Simulation summary

r2SCAN run on CsCl-type ZnY finished: near-Fermi-level density of states (DOS, window half-width ≈ 0.2 eV) = 0.932 states/eV per atom, mean Fermi velocity ⟨vF⟩ = 3.625 10⁵ m/s
r2SCAN run on Pb2GeSi5 [P3m1, #156], constrained to the Sn2GeSi5 lattice finished: near-Fermi-level density of states (DOS, window half-width ≈ 0.2 eV) = 0.128 states/eV per atom
r2SCAN run on MgYAu2 [Fm-3m, #225] finished: near-Fermi-level density of states (DOS, window half-width ≈ 0.2 eV) = 0.502 states/eV per atom, mean Fermi velocity ⟨vF⟩ = 7.793 10⁵ m/s, Drude ħω_p (rms average over x, y and z) = 6.631 eV, orientationally averaged ρλ figure of merit = 9.948 10⁻¹⁶ Ω m²
r2SCAN run on CrCo5 [P-62m, #189], constrained to the CrIr5 lattice (remark: doubtful) finished: near-Fermi-level density of states (DOS, window half-width ≈ 0.2 eV) = 0.983 states/eV per atom, spin polarization P close to the Fermi level = -51.12 %, largest atomic spin magnetic moment = 3.567 μB
LDA run on TiWSe2Te2 [P3m1, #156] finished: near-Fermi-level density of states (DOS, window half-width ≈ 0.2 eV) = 0.369 states/eV per atom
HSE06 run on SrMgPtGe2 [I-4m2, #119] finished: near-Fermi-level density of states (DOS, window half-width ≈ 0.2 eV) = 0.260 states/eV per atom, VRH shear modulus G = 48.45 GPa, Hill-averaged Young's modulus = 120.6 GPa, elastic modulus C11 = 134.8 GPa, elastic modulus C12 = 38.28 GPa, elastic modulus C13 = 52.07 GPa
LDA run on AgCoSe2 [I-42d, #122] finished: near-Fermi-level density of states (DOS, window half-width ≈ 0.2 eV) = 0.846 states/eV per atom, largest atomic spin magnetic moment = 0.000 μB
r2SCAN+rVV10 run on PdNi3Si4 [Amm2, #38] finished: near-Fermi-level density of states (DOS, window half-width ≈ 0.2 eV) = 0.252 states/eV per atom